Computed values

When the Mn-Ga compound Mn6Ga5 in No. 12 is calculated with r2SCAN, the g(EF) is 0.53 per eV per atom.
When the yttrium platinum antimonide Y3Pt12Sb in No. 123 is calculated with r2SCAN, the g(EF) is 0.52 per eV per atom.
We ran r2SCAN on the barium calcium magnesium germanide BaCaMg2Ge2 in No. 164 and found that its g(EF) is 0.094 per eV per atom.
When the Sc-Rh compound ScRh5 in No. 65 is calculated with r2SCAN, the g(EF) is 1.11 per eV per atom.
We ran r2SCAN on the Ni-In-Al compound Ni6InAl in No. 123 and found that its g(EF) is 0.56 per eV per atom.
We ran r2SCAN on Eu4Os6O19 in I23 and found that its g(EF) is 0.69 per eV per atom.
We ran r2SCAN on the Na-Pd-Sn compound NaPd3Sn2 in No. 183 and found that its g(EF) is 0.51 per eV per atom.
When the Ti-Ni-Ir compound TiNi4Ir in No. 12 is calculated with r2SCAN, the g(EF) is 0.82 per eV per atom.
We ran r2SCAN on Ti6InGa in P-6m2 and found that its g(EF) is 0.45 per eV per atom.
When the Ca-Ag-Zn compound Ca2Ag3Zn in No. 69 is calculated with r2SCAN, the g(EF) is 0.48 per eV per atom.
We ran r2SCAN on the Sc-Hf-Pd compound ScHf2Pd9 in No. 123 and found that its g(EF) is 0.12 per eV per atom.
We ran r2SCAN on the scandium manganese zinc carbide Sc2MnZnC in No. 123 and found that its g(EF) is 0.51 per eV per atom.
When the scandium rhodium phosphide Sc2Rh12P7 in No. 174 is calculated with r2SCAN, the g(EF) is 0.59 per eV per atom.
When Ba2MgPtAu in P4/nmm is calculated with r2SCAN, the g(EF) is 0.62 per eV per atom.
We ran r2SCAN on Hf3PTe3 in No. 214 and found that its g(EF) is 0.20 per eV per atom.
When the yttrium iridium indium silicide Y2Ir4InSi3 in No. 115 is calculated with r2SCAN, the g(EF) is 0.57 per eV per atom.